r2SCAN with HSE06 band edges predicts that Sn on As's site in IrSbAs (P21/c) (in the growth that favours it most) has a formation energy with Fermi level in mid gap of 0.43 eV.
DD-RSH-CAM gives N vacancy in Mg2AsN3 (Cmc21) (site 8b at 0.15 0.19 0.41) (remark: further charges may be stable) a transition level above valence band (0/-1) of 4.85 eV and a transition level below conduction band (0/-1) of 0.10 eV.
DFT-r2SCAN predicts that the neutral gold vacancy in hexagonal Au₂La (P6/mmm, No. 191) (Au-rich) has a unrelaxed formation energy of 1.55 eV.
r2SCAN with HSE06 band edges predicts that an aluminum self-interstitial in tetragonal Al₂Ca₃O₆ (I4/mmm, No. 139) (in the growth that favours it most) (remark: further charges may be stable) has a formation energy with Fermi level in mid gap of 1.51 eV.